Computed values

Al at the Cu Σ11 (332) symmetric tilt GB with [1-10] tilt axis (fcc), X_Cu substitutional at the GB, distance to GB plane 3.3 Å, one X atom per 1.20 nm² | r²SCAN (remark: this method missed its lab check) | segregation energy from a substitutional site in bulk Cu (negative if bound) 0.00 eV